Within r²SCAN, a Zn atom (neighbours O at 2.00, 2.08 and 2.19 Å; H at 1.69 Å; nearest metal Zn at 2.71 Å; 1.69 Å from the defect) at an O vacancy with one H 2.8 Å away (charge -1; as H on metal; the missing O was bonded to 1 Ga and 2 Zn; the metals nearest to the vacant site are Zn at 1.5 Å, Ga at 1.6 Å, Zn at 1.9 Å, Zn at 3.2 Å and Zn at 3.5 Å) in a-GaZnO (Ga:Zn = 1:5) (remark: such values missed their lab check; a learned potential made the glass; metals trap two of the electrons, and in HSE06 such forms are almost never as stable as charge +1) is found to have a quadrupole coupling C_Q of ⁶⁷Zn of -17.9 MHz and a field-gradient asymmetry η of 0.75.

Within r2SCAN+rVV10, the band of the rock of CH3 bonded to N (the highest in wavenumber of 4 such; one mode per cell) at the reacting site after the step SiMe3(NMe2) → SiMe3* + NMe2* on bare Cu(100) (1.0 nm² cell) (remark: such values missed their lab check in r2SCAN+rVV10; the product may have lower forms) is found to have a harmonic wavenumber of 1208 cm-1 and a harmonic wavenumber with D in place of H of 1056 cm-1.

Within GGA-PBEsol, W randomly substituted for Al in copper dialuminide (I4/mcm) (2.9 per 100 lattice sites, or 4% of the Al sites) is found to have a shortest distance from W to the nearest W of 3.29 Å, a shortest distance from W to the nearest Cu of 2.64 Å, a shortest distance from W to the nearest Al of 2.54 Å, a shortest distance from Cu to the nearest Cu of 2.34 Å, a shortest distance from Cu to the nearest Al of 2.45 Å and a shortest distance from Al to the nearest Al of 2.59 Å.

A recoil event initiated on the oxygen sublattice of hafnia (monoclinic baddeleyite structure, axes a < b < c, β = 99°, bonded to 4 Hf, 192-atom cell at 0 K, kicked about 3° off the line of one of its bonds, away from that neighbour, 43° from pointing at a bonded neighbour, 129° from the c axis, on a line that passes 0.9 Å from the O atom 3.7 Å ahead, one trajectory after a recoil of 35.7 eV) was studied in HSE06 on r2SCAN geometries (remark: not checked against measurements), where its energy stored in the relaxed damage equals 5.58 eV.

the gas-phase abstraction SiCl(CH3)3 + NH2 → SiCl(CH2)(CH3)2 + NH3 was studied in transition-state theory with Eckart tunneling on ωB97M-V//ωB97X-D3(BJ), where its log10 of the reaction probability per collision (100 °C, high-pressure limit) equals -7.8, its log10 of the reaction probability per collision (200 °C, high-pressure limit) equals -7.1, its log10 of the reaction probability per collision (300 °C, high-pressure limit) equals -6.6 and its log10 of the reaction probability per collision (400 °C, high-pressure limit) equals -6.2.

Within HSE, Ag_i in 4H-silicon carbide (4H polytype, charge 0, spin 1/2, about Cs symmetry, nucleus: Si with 3 C at 1.79 to 1.96 Å, 1 Ag at 2.15 Å and 3 Si at 2.44 to 2.55 Å, with the most spin) (remark: this charge is never the stable one) is found to have a net spin on the atom (in its Voronoi cell) of 0.332 electrons, a net s spin on the atom (in its PAW sphere) of 0.044 electrons, a net p spin on the atom (in its PAW sphere) of 0.131 electrons and a net d spin on the atom (in its PAW sphere) of 0.016 electrons.

An O atom (bonded to 2 Ga; to 3 Ga without the defect; 1.61 Å from the defect) at interstitial H (charge -1; as a hydroxyl; nearest metals Ga at 2.4 Å, Ga at 2.5 Å, Ga at 2.7 Å, Ga at 3.3 Å and Ga at 3.3 Å) in am-Ga2O3 was studied in LAK on r2SCAN geometries (remark: such values missed their lab check; a learned potential made the glass; metals trap two of the electrons; includes a lasting rearrangement of the glass), where its quadrupole coupling C_Q of ¹⁷O equals 4.55 MHz.

the gas-phase dissociation Se(NH2)(NEt2)⁻ → Se(NEt2)⁻ + NH2 was studied in ωB97M-V//ωB97X-D3(BJ) (remark: not checked against measurements; the ion is at best metastable), where its dissociation energy at 0 K equals 0.58 eV.

Within RPBE//rev-vdW-DF2, Al(CH3CH(CH2)CH3)(acac) adsorbed on Al-terminated NiAl(100) (acac: acetylacetonate) (remark: the same calculation in rev-vdW-DF2 missed its lab check) is found to have a formation energy (against Al(s), CH4(g), H2O(g) and H2(g)) of 6.44 eV.

The etch step (*O)3Si(OH) + HF(g) → (*O)2SiF(OH) + *OH (HF breaking the Si-O back bond, with a neighbouring group of the surface as the proton's relay) on OH-terminated a-SiO2, 4.1 OH/nm² (at a site where one Si atom starts bonded to O at 1.60, O at 1.63, O at 1.64, O at 1.64 Å, 1.45 nm² cell) was studied in ωB97M-V//r2SCAN+rVV10 (remark: r2SCAN+rVV10 missed its lab check on barriers; a higher saddle may lie on the way; a lower path may exist; one patch of a glass that a learned potential made; one site of one small amorphous model; the saddle covers only a later part of the step; the saddle covers only part of the step; the surface is metastable, as it has a lower form), where its reverse barrier equals 1.72 eV.

Ru_Mg in magnesium aluminum oxide spinel was studied in r2SCAN with HSE06 band edges (remark: such peaks were too low in GaN), where its emission peak if radiative (hole capture at charge 0) equals 2.61 eV.

Within HSE, Cr_Al in aluminum nitride (charge -1, spin 2, about C3v symmetry, nucleus: Cr with 4 N at 2.03 to 2.07 Å, part of the defect and with the most spin) (remark: transition-metal guests' couplings missed their lab check; the orbital term is left out, and may be large) is found to have a principal ⁵³Cr hyperfine value (smallest in size) of 15.4 MHz, a principal ⁵³Cr hyperfine value (middle in size) of 15.4 MHz, a principal ⁵³Cr hyperfine value (largest in size) of 35.1 MHz and a core-polarization part of the isotropic ⁵³Cr hyperfine coupling of 48.4 MHz.

cubic BN (F-43m) with Ge on 6.25% of the B sites (5.3×10²¹ cm⁻³) (periodic array of neutral dopants, at the undoped r2SCAN lattice, no spin-orbit coupling) was studied in r²SCAN (remark: the same calculation in HSE06 missed its lab check), where its optical effective mass (undoped host with as many electrons in rigid bands) equals 0.481 m_e and its unscreened plasma energy (undoped host with as many electrons in rigid bands) equals 3.90 eV.

Within r2SCAN+rVV10, EtOH adsorbed on InP(100)-(2×2), ending in P dimers with one H each (coverage 0.72 per nm², intact) (remark: not checked against measurements) is found to have an adsorption energy (negative if bound) of -0.58 eV.

Interstitial O next to interstitial O in beta-Si3N4 (P63/m) (net spin 1 μB at charge -1 and 0 μB at charge -2) was studied in r²SCAN, where its mass-weighted displacement ΔQ between the charge states (-1/-2) equals 3.08 amu^½ Å and its largest displacement of an atom between the charge states (-1/-2) equals 0.47 Å.

La_Al-Hf_Al in α-aluminum oxide (charge +2, spin 1/2, about C1 symmetry, nucleus: La with 11 O at 2.13 to 3.06 Å, part of the defect, 4.13 Å from the atom with the most spin) was studied in DD-PBE0 on HSE06 geometries, where its net spin on the atom (in its Voronoi cell) equals 0.027 electrons.